Calculated properties

Q: What does vdW-DF2 give for ordered Hf0.5Zr0.5Si2 in P-1?
A: The enthalpy of formation is -0.29 eV per atom.

Task: estimate the DFT-LDA result for S3SbSc in C2/m (remark: doubtful: it includes the strain energy of another functional's geometry).
Answer: enthalpy of formation -1.08 eV per atom

Q: What does r2SCAN+rVV10 give for a two-dimensional (2D) nanosheet of CaF12Sb2 in P-1 (1 layer)?
A: The enthalpy of formation is -2.85 eV per atom.

Q: What does r2SCAN meta-GGA give for ordered Mg0.4Cd0.4Hg0.2Te in Imm2?
A: The enthalpy of formation is -0.68 eV per atom.